dissociation of SiFI2 into SiI2 and F in the gas phase by ωB97M-V//ωB97X-D3(BJ) (remark: not checked against measurements) → bond strength (BDE, 0 K) 4.60 eV
gas-phase dissociation Ir(C5Me5)(C2H4) → Ir(C5Me5) + C2H4 by r2SCAN-D4//ωB97X-D3(BJ) (remark: not checked against measurements; a ground state's spin is unsure) → bond strength (BDE, 0 K) 2.99 eV
gas-phase dissociation GeMe3(StBu) → GeMe2(StBu) + CH3 by r2SCAN-D4//ωB97X-D3(BJ) (remark: not checked against measurements) → bond strength (BDE, 0 K) 2.99 eV
gas-phase dissociation HfCl3(NMe2) → HfCl3 + NMe2 by CCSD(T)//ωB97X-D3(BJ) (remark: not checked against measurements) → bond strength (BDE, 0 K) 4.28 eV
gas-phase dissociation AlH(NHtBu) → Al(NHtBu) + H by PBE0-D3(BJ)//ωB97X-D3(BJ) (remark: not checked against measurements) → bond strength (BDE, 0 K) 1.81 eV
the gas-phase dissociation Ga(EtCp)Me → Ga(EtCp) + CH3 by ωB97M-V//ωB97X-D3(BJ) (remark: not checked against measurements) → bond strength (BDE, 0 K) 0.28 eV
Zn(OH)2(g) dissociating to Zn(OH)(g) and OH(g) by B2GP-PLYP-D3(BJ)//ωB97X-D3(BJ) (remark: not checked against measurements) → bond strength (BDE, 0 K) 4.18 eV
gas-phase dissociation LaCl2(NMe2) → LaCl(NMe2) + Cl by CCSD(T)//ωB97X-D3(BJ) (remark: not checked against measurements) → bond strength (BDE, 0 K) 5.31 eV
gas-phase dissociation GeMe2(OMe)2 → GeMe(OMe)2 + CH3 by r2SCAN-D4//ωB97X-D3(BJ) (remark: not checked against measurements) → bond strength (BDE, 0 K) 3.13 eV
the gas-phase dissociation Ge(iPr)Cl3 → GeCl3 + iPr by B2GP-PLYP-D3(BJ)//ωB97X-D3(BJ) (remark: not checked against measurements) → bond strength (BDE, 0 K) 3.19 eV
WOCl4(OH2)(g) dissociating to WOCl4(g) and H2O(g) by ωB97M-V//ωB97X-D3(BJ) (remark: not checked against measurements) → bond strength (BDE, 0 K) 0.64 eV
gas-phase dissociation nPrOH → CH3CH2CH2O + H, parent molecule: 1-propanol by r2SCAN-D4//ωB97X-D3(BJ) (remark: not checked against measurements) → bond strength (BDE, 0 K) 4.13 eV
gas-phase dissociation SiH3CH2SiH2Me → SiH3CH2SiHCH3 + H, parent molecule: 1,3-disilabutane by CCSD(T)//ωB97X-D3(BJ) (remark: not checked against measurements) → bond strength (BDE, 0 K) 3.94 eV
gas-phase dissociation SeH(NHMe) → SeH + NHMe by ωB97M-V//ωB97X-D3(BJ) (remark: not checked against measurements) → bond strength (BDE, 0 K) 2.15 eV
gas-phase dissociation GaCl3(NMe3) → GaCl3 + NMe3 by r2SCAN-D4//ωB97X-D3(BJ) (remark: not checked against measurements) → bond strength (BDE, 0 K) 1.65 eV
gas-phase dissociation tBuCOOH → tBu + HOCO, parent molecule: pivalic acid by CCSD(T)//ωB97X-D3(BJ) (remark: not checked against measurements) → bond strength (BDE, 0 K) 3.91 eV
gas-phase dissociation Ti(OiPr)2 → Ti(OiPr) + OiPr by B2GP-PLYP-D3(BJ)//ωB97X-D3(BJ) (remark: not checked against measurements; a ground state's spin is unsure) → bond strength (BDE, 0 K) 5.21 eV
V(CF3)Cl3(g) dissociating to VCl3(g) and CF3(g) by r2SCAN-D4//ωB97X-D3(BJ) (remark: not checked against measurements) → bond strength (BDE, 0 K) 1.81 eV
the gas-phase dissociation Se(NH2)(OiPr) → Se(OiPr) + NH2 by CCSD(T)//ωB97X-D3(BJ) (remark: not checked against measurements) → bond strength (BDE, 0 K) 2.56 eV
the gas-phase dissociation Sn(OMe)3 → Sn(OMe)2 + OCH3 by PBE0-D3(BJ)//ωB97X-D3(BJ) (remark: not checked against measurements) → bond strength (BDE, 0 K) 1.13 eV
dissociation of TaCl4(OAc) into TaCl3(OAc) and Cl in the gas phase by B2GP-PLYP-D3(BJ)//ωB97X-D3(BJ) (remark: not checked against measurements) → bond strength (BDE, 0 K) 3.99 eV
the gas-phase dissociation IrCp(C2Me2) → IrCp + MeC≡CMe, C2Me2: 2-butyne by PBE0-D3(BJ)//ωB97X-D3(BJ) (remark: not checked against measurements) → bond strength (BDE, 0 K) 4.46 eV
gas-phase dissociation SnMe3(OMe) → SnMe2(OMe) + CH3 by ωB97M-V//ωB97X-D3(BJ) (remark: not checked against measurements) → bond strength (BDE, 0 K) 2.94 eV
the gas-phase dissociation AcOnBu → CH3C(O)OCH2 + nPr, parent molecule: butyl acetate by PBE0-D3(BJ)//ωB97X-D3(BJ) (remark: not checked against measurements; a structure keeps a stray imaginary mode) → bond strength (BDE, 0 K) 3.59 eV
dissociation of ZrI2 into ZrI and I in the gas phase by CCSD(T)//ωB97X-D3(BJ) (remark: not checked against measurements; a ground state's spin is unsure) → bond strength (BDE, 0 K) 3.96 eV
the gas-phase dissociation SbF2Cl → SbF2 + Cl by CCSD(T)//ωB97X-D3(BJ) (remark: not checked against measurements) → bond strength (BDE, 0 K) 3.62 eV
gas-phase dissociation Ti(allyl)Cl3 → Ti(allyl)Cl2 + Cl by ωB97M-V//ωB97X-D3(BJ) (remark: not checked against measurements) → bond strength (BDE, 0 K) 3.34 eV
gas-phase dissociation Cu(allyl)2 → Cu(allyl) + allyl by ωB97M-V//ωB97X-D3(BJ) (remark: not checked against measurements) → bond strength (BDE, 0 K) 1.39 eV
gas-phase dissociation n-C5H12 → nBu + CH3, parent molecule: pentane by B2GP-PLYP-D3(BJ)//ωB97X-D3(BJ) (remark: not checked against measurements) → bond strength (BDE, 0 K) 3.67 eV
gas-phase AsO homolysis to As and O by B2GP-PLYP-D3(BJ)//ωB97X-D3(BJ) (remark: not checked against measurements) → bond strength (BDE, 0 K) 4.91 eV
the gas-phase dissociation CBr3I → CBr3 + I by CCSD(T)//ωB97X-D3(BJ) (remark: not checked against measurements) → bond strength (BDE, 0 K) 1.65 eV
Fe(CO)4(g) dissociating to Fe(CO)3(g) and CO(g) by B2GP-PLYP-D3(BJ)//ωB97X-D3(BJ) (remark: not checked against measurements; a ground state's spin is unsure; spin-contaminated) → bond strength (BDE, 0 K) 1.65 eV